Formula, Space group, Case, Method, Remark, Result
Ag₆InAu, "P4/mmm, No. 123", -, PET-OMAD-S (machine-learned potential), -, V/N 17 Å3/atom
chromium disulfide, "P3̄m1, No. 164", -, r2SCAN, -, D(E) averaged from about 0.2 eV below to about 0.2 eV above EF 0.539 states/eV per atom; average Fermi velocity 3.663 10⁵ m/s; spin polarization near the Fermi level 69.71 %; largest local spin magnetic moment μ_spin 2.529 μB
ZrPtS₂Se₂, -, 2D sheet, revPBE, doubtful, valence band maximum below the vacuum level 5.3 eV
LiAgCl₂, "R3̄m, No. 166", [0001] axis strained uniaxially by -3%, PBE+D3(BJ), -, calculated Eg^dir 3.201 eV
SnSSe, -, 2D sheet, PBE+SOC, -, calculated Eg^dir 1.134 eV
MgZnIn₄O₈, "F4̄3m, No. 216", -, mBJ, doubtful, hole effective mass (harmonic mean over directions) 2.071 m_0
Mg₂CdZnO₄, "P4mm, No. 99", -, PBEsol, -, unit-cell parameter a 3.107 Å; length of lattice vector c 8.784 Å; ρ 5.688 g/cm³; average nearest-neighbor distance 2.095 Å
ordered Ta₀.₅Nb₀.₅W, "Pmmm, No. 47", -, PBEsol, -, D(E) averaged from about 0.2 eV below to about 0.2 eV above EF 0.678 states/eV per atom; average Fermi velocity 6.583 10⁵ m/s; Drude plasma energy ħω_p averaged over directions 7.959 eV; orientation-averaged ρλ product 6.627 10⁻¹⁶ Ω m²
tetragonal zircon bismuth orthovanadate, -, (001) in-plane biaxial strain of -1.2%, PBE, -, calculated band gap 2.5 eV
FeAs, Pnma, on the lattice of FeP, PBEsol, -, net magnetic moment μ 0.0 Bohr magnetons per atom
YVF₇, "P2₁/m, No. 11", -, PBE+U, -, unit-cell parameter a 5.941 Å; lattice constant b 5.590 Å; length of lattice vector c 8.489 Å; interaxial angle β in the conventional cell 107.8 deg
ordered MgSe₀.₂₅Te₀.₇₅, "P3m1, No. 156", (0001) in-plane biaxial strain of -1%, PBE, -, unit-cell parameter a 4.474 Å; length of lattice vector c 14.80 Å; ρ 3.617 g/cm³; average nearest-neighbor distance 2.718 Å; shortest bond length from Se to its first coordination sphere 2.590 Å; maximum first-shell bond length around selenium 2.674 Å